Computed values

triclinic VZr15O32 [P1] by r2SCAN, with HSE06's ε∞ => low-frequency dielectric constant 19.9
Ti3GeO8 [C222] by DFT (r2SCAN) => ΔEf -2.93 eV/atom
triclinic Al2(C8H22N2)(PO4)2F2 [P-1] by hybrid DFT (HSE06) => calculated electronic band gap 7.63 eV
3R-Ta2CS2 [R-3m] by optB86b-vdW => atomic volume 15.9 Å^3/atom